First-principles data

layered perovskite F4K2Mn, (001) biaxial strain, ε = +1% | GGA-PBEsol | volume: 16.4 Å³ per atom
monoclinic Al3As2GaSb2 (space group Pm), uniaxially strained by +2% along [010] | PET-OMat-S (machine-learned potential) | energy relative to the unstrained cell: 2.563 meV/atom | uniaxial stress, positive in tension: 1.542 GPa
MoSi2-type AlAu2 | SevenNet-0 (machine-learned potential) | lowest optical phonon at the zone centre (negative if imaginary): 46.89 cm⁻¹
NaTlZn2F6 (space group Pmm2) | HSE06@PBE | calculated band gap: 5.07 eV